1. Zr5InPb3 (P63/mcm), Hg substituting for In, 1 in 4: SOGGA density of electronic states g(E) within roughly 0.4 eV on either side of the Fermi level 0.685 states/eV per atom